DFT results

With GGA-PBEsol, we obtain for a neutral Mo vacancy in TiNbMo2Al12 [I4/mmm] (32-atom cell) a density of states within about 0.4 eV of the Fermi level of 0.299 states/eV per atom. With vdW-DF-cx, we obtain for Se-site S (next to 4 Ca and 2 Y) in tetragonal calcium yttrium selenide CaYSe2 [P4/mmm] (25% S doping) a density of states within about 0.4 eV of the Fermi level of 0.305 states/eV per atom.